1. orthorhombic La6In5Ga [Cmmm]: r²SCAN formation energy -0.63 eV atom⁻¹
2. ZrCuZn [P-6m2]: r²SCAN formation energy -0.23 eV atom⁻¹
3. orthorhombic RbBa2SbO5 [Immm]: r²SCAN formation energy -2.32 eV atom⁻¹
4. rhombohedral CuCoO3 [R-3]: r2SCAN+U formation energy -0.92 eV atom⁻¹
5. cubic Sr2ZrRuO6 [Fm-3m]: r²SCAN formation energy -2.81 eV atom⁻¹
6. hexagonal BaCrS3 [P63/mmc]: r²SCAN formation energy -1.44 eV atom⁻¹
7. tetragonal Ce2Hf2O5S2 [I4/mmm]: r²SCAN formation energy -3.40 eV atom⁻¹
8. ZnInAlS4 [I-4]: r²SCAN formation energy -1.01 eV atom⁻¹
9. cubic ZrIrCuAl [F-43m]: r²SCAN formation energy -0.69 eV atom⁻¹
10. monoclinic CePu2Br8 [Cm]: r2SCAN+U formation energy -2.05 eV atom⁻¹
11. orthorhombic FrRaP [Pnma]: r2SCAN+rVV10 formation energy -0.79 eV atom⁻¹
12. orthorhombic Au3In2Sb [Immm]: r²SCAN formation energy -0.15 eV atom⁻¹